Simulation summary

DFT (LDA) gives wurtzite-type GaN with magnesium substituted on 16.7% and titanium on 16.7% of the cation sites ((0001)-oriented film at 0% biaxial strain, single Ga32Mg8Ti8N48 special quasirandom structure, monodomain) (remark: not checked against measurements) an e33 of 1.23 C m⁻², an e31 of -0.48 C m⁻², an e15 of -0.26 C m⁻² and an e31,f of -0.97 C m⁻². r2SCAN+rVV10 predicts that wurtzite AlN with Y on 8.33% of the cation sites ((0001) film at -2% biaxial strain, one quasi-random Al44Y4N48 cell, single domain) (remark: not checked against measurements) has an e33 of 1.33 C m⁻², an e31 of -0.76 C m⁻², an e15 of -0.51 C m⁻² and an e31,f of -1.20 C m⁻². DFT (LDA) predicts that wurtzite-type AlN with zinc substituted on 16.7% and vanadium on 8.33% of the cation sites (single-domain, fully relaxed Al36Zn8V4N48 supercell, one special quasi-random structure) (remark: not checked against measurements; the gap is narrow, which makes responses unsure) has an e33 of 1.55 C m⁻², an e31 of -0.55 C m⁻², an e15 of -0.27 C m⁻² and an e31,f of -1.10 C m⁻². DFT-PBEsol predicts that La-substituted wurtzite Zn0.67Mg0.33O (cation-site fraction 8.33%) with compensating cation vacancies (cation-site fraction 4.17%) (single-domain, fully relaxed Zn26Mg16La4O48 supercell, one special quasi-random structure) (remark: not checked against measurements) has an e33 of 1.64 C m⁻², an e31 of -0.54 C m⁻², an e15 of -0.85 C m⁻² and an e31,f of -1.42 C m⁻².